monoclinic hafnia, Hf-site Gd, under the most favorable growth conditions for the defect by r²SCAN with HSE06 band edges => defect formation energy E^f for a mid-gap Fermi level 0.03 eV
Sr2VN3 in C2/c, V vacancy by r²SCAN with HSE06 band edges => unpaired electron count at charge -1 2
HgI$_{6}$PbTl$_{2}$ in #1 by r²SCAN+rVV10 => quadrupole asymmetry parameter for lead 0.12, principal EFG component V$_{zz}$ at the Hg site 15.2 ×10²¹ V/m², quadrupole asymmetry parameter for mercury 0.77, magnitude of the Hg quadrupole coupling constant 142 MHz, highest-frequency Hg NQR line 77.8 MHz
MgPtZr$_{2}$ in #99 by r²SCAN => principal EFG component V$_{zz}$ at the Pt site -16.0 ×10²¹ V/m², quadrupole asymmetry parameter for platinum 0.00
Ca$_{2}$O$_{3}$Sr in #164, O-site N, crystallographic site 1b, atomic coordinates (0, 0, 0.5) by r²SCAN with HSE06 band edges => unpaired electron count at charge 0 1, unpaired electron count at charge -1 0.00
hexagonal AmPd<sub>2</sub>Au<sub>3</sub> in P6/mmm, no. 191, 197Au Mössbauer spectrum by r²SCAN => Au quadrupole splitting -2.86 mm/s, principal EFG component V$_{zz}$ at the Au site -23.7 ×10²¹ V/m², quadrupole asymmetry parameter for gold 0.94
tetragonal O$_{3}$SnTi by r²SCAN => electron polaron mass 3.9 m_e
C$_{2}$Cr$_{2}$La$_{2}$N in #12 by r²SCAN + spin-orbit coupling => anisotropy constant K 0.022 MJ/m³, magnetic anisotropy ΔE 0.0070 meV per magnetic atom
Zn2GeSiN4 in P21 by r²SCAN (remark: signs depend on the cell's orientation) => r43 (electronic contribution) 0.35 pm/V, r22 (electronic contribution) -0.58 pm/V, r61 (electronic contribution) 0.27 pm/V, r12 (electronic contribution) 0.28 pm/V, r41 (electronic contribution) -0.09 pm/V, r63 (electronic contribution) -0.09 pm/V
AuCTa$_{2}$ in #166 by r²SCAN => magnitude of the Au quadrupole coupling constant 480 MHz, highest-frequency Au NQR line 240 MHz, principal EFG component V$_{zz}$ at the C site 0.08 ×10²¹ V/m²
CoIrMnTa in #47 by r²SCAN + spin-orbit coupling => orbital magnetic moment of iridium with spins along the a axis 0.028 μB
Ba$_{8}$Bi$_{4}$F$_{2}$O in #139 by r²SCAN + spin-orbit coupling (remark: The undoped crystal's own electrons and holes change the coefficient by 10 μV/K or more up to 10¹⁹ per cm³ at 300 K, up to 10¹⁹ at 600 K and up to 10²⁰ at 900 K, and the second set's often at heavier doping and lower temperature too. Those values hang on the gap, and on giving electrons and holes the same relaxation time. r2SCAN usually makes a gap too narrow. HSE06 gives these bands a gap of 0.38 eV) => intrinsic electrical conductivity in the c direction divided by the relaxation time at room temperature 0.038 ×10¹⁸ per Ω m s, intrinsic electrical conductivity in the c direction divided by the relaxation time at 600 K 0.055 ×10¹⁸ per Ω m s, intrinsic electrical conductivity in the c direction divided by the relaxation time at 900 K 0.061 ×10¹⁸ per Ω m s
GdMg$_{2}$ in #227, neutral Gd-site vacancy, Gd-rich growth conditions by r²SCAN (remark: ends as Mg on Gd's site beside a vacancy of Mg) => defect formation enthalpy ΔH$_{f}$ 1.74 eV
SrGe$_{2}$ (strontium digermanide) in #62 by r²SCAN => electron polaron mass 0.42 m_e
Pd$_{6}$Pt$_{2}$Sb in #71 by r²SCAN => principal EFG component V$_{zz}$ at the Pt site 3.65 ×10²¹ V/m², quadrupole asymmetry parameter for platinum 0.82
AuRbSe in #63 by r²SCAN+rVV10 => magnitude of the Au quadrupole coupling constant 644 MHz, highest-frequency Au NQR line 322 MHz
NdTa$_{7}$O$_{19}$ (neodymium heptatantalate) in #188, 300 K by r²SCAN => phonon frequency below which 50% of the heat is carried for a grain size of 100 nm 81 cm⁻¹
monoclinic tungsten(VI) oxide in #14, W-site Sb, atomic position 4e: 0.03, 0.03, 0.28 by r²SCAN with HSE06 band edges => ZPL of the conduction-band-to-defect transition (initial charge state 0) 1.99 eV, Franck-Condon shift d$_{FC}$ for capture of an electron by a center of charge 0 1.11 eV, mean phonon energy ħω for electron capture at q = 0 56 meV, HR factor S, lower limit (e⁻ capture, charge state 0) 20.0, classical activation energy for non-radiative electron capture by a centre of charge 0 0.17 eV, luminescence band maximum for radiative capture of an electron by the defect with charge 0 0.88 eV
La3AlO in Cmcm by r²SCAN+rVV10 => volume per atom 25.5 Å³ per atom
Ag$_{2}$SSnTe$_{3}$Zn in #8 by r²SCAN+rVV10 => √⟨u_a²⟩ of Sn at 298 K 0.119 Å, square root of the b-axis mean-square displacement of Sn at 298 K 0.118 Å, rms thermal displacement of Sn atoms parallel to c at 298 K 0.120 Å, √⟨u_a²⟩ of Te at 298 K 0.148 Å, square root of the b-axis mean-square displacement of Te at 298 K 0.135 Å, rms thermal displacement of Te atoms parallel to c at 298 K 0.135 Å
Ni$_{4}$Pd$_{5}$Pt$_{2}$ in #12 by r²SCAN => principal EFG component V$_{zz}$ at the Pt site 2.93 ×10²¹ V/m², quadrupole asymmetry parameter for platinum 0.77
CdGeHgO$_{4}$ in #63 by r²SCAN => principal EFG component V$_{zz}$ at the Hg site -45.1 ×10²¹ V/m², quadrupole asymmetry parameter for mercury 0.49, magnitude of the Hg quadrupole coupling constant 422 MHz, highest-frequency Hg NQR line 219 MHz
ε-tricopper antimonide in #59, neutral Sb-site vacancy, Sb-rich growth conditions by r²SCAN => ΔE$_{f}$ without atomic relaxation 1.33 eV
Br$_{8}$CeCsHg$_{2}$ in #2 by r²SCAN+rVV10 => magnitude of the Hg quadrupole coupling constant 321 MHz, highest-frequency Hg NQR line 164 MHz